Formula & Space group & Method & Result & measured \\
\hline
LiBO$_{2}$ & #12 & r2SCAN & calculated density 2.13 g/cc; E$_{compound}$ − E$_{competing}$ phases 237 meV per atom; cohesive energy (E$_{coh}$) 5.69 eV atom⁻¹ & LiBO2 (phase not stated): density 2.18 g/cm³ (298 K, monoclinic) \\
ScSbS & #11 & r2SCAN & calculated density 4.44 g/cc; cohesive energy (E$_{coh}$) 4.55 eV atom⁻¹; N(E$_{F}$) 0.153 per eV per atom & - \\